Calculations on the reaction In-O-H* + TiCl4 → In-O-TiCl3* + HCl (next cycle's ligand exchange; following O-H* + InMe3 → O-InMe2* + CH4 and then O-InMe2* + H2O → O-InMe(OH)* + CH4 and then O-InMe(OH)* + H2O → O-In(OH)2* + CH4; the grafted In is bonded to one O and one OH of the surface) on α-cristobalite SiO2(101) surface with 4.9 single silanol groups/nm² (1.63 nm² supercell) with r2SCAN+rVV10 (remark: other bonds change too; the starting surface has a lower form) yield a Δμ_⊥ per cell (TS minus unreacted surface, positive toward vacuum) of -0.41 e Å, a highest occupied level of the slab relative to the vacuum level after the reaction and removal of any gaseous product of -8.27 eV, a lowest unoccupied orbital energy of the slab on the vacuum scale after the step, once any gaseous product has left of -4.19 eV and a change in slab dipole per cell along the outward normal from before to after the step, once any volatile product has left of -0.49 e Å.